Computed values

Mg3In2Ga3 in No. 71 was studied in SG4, where its ΔEf equals -0.1 eV atom⁻¹.

CrBiS2 in No. 166 was studied in PBEsol, where its ΔEf equals -0.6 eV atom⁻¹.

Within SevenNet-0 (machine-learned potential), LaGaSn in No. 191 is found to have a ΔEf of -0.6 eV atom⁻¹.

TiIr2 in Cmmm was studied in HSE06, where its ΔEf equals -0.9 eV atom⁻¹.

Within rMS-RPBEl, Mn7Ru in No. 229 (remark: doubtful: the cell isn't fully relaxed) is found to have a ΔEf of 0.1 eV atom⁻¹.

In4Co in Ibam was studied in PBEsol, where its ΔEf equals 0.0 eV atom⁻¹.

Within MACE-MPA-0 (machine-learned potential), YNi4SnAl2 in No. 166 is found to have a ΔEf of -0.4 eV atom⁻¹.

Within BEEF-vdW, V2TiReS8 in Pm (remark: doubtful: it includes the strain energy of another functional's geometry) is found to have a ΔEf of -0.9 eV atom⁻¹.